Calculated properties

We ran DFT-r2SCAN on Ca2BiIrO8 [Cmmm] and found that its Eg (r2SCAN, no SOC) is 0.43 eV.
When Mg3PdO2(BO3)2 [C2/m] is calculated with DFT-r2SCAN, the Eg (r2SCAN, no SOC) is 1.93 eV.
When Ca7TaSi2N9 [P21/m] is calculated with DFT-r2SCAN, the Eg (r2SCAN, no SOC) is 2.54 eV.
We ran DFT-r2SCAN on C13H11CdNO7 [P-1] and found that its Eg (r2SCAN, no SOC) is 3.19 eV.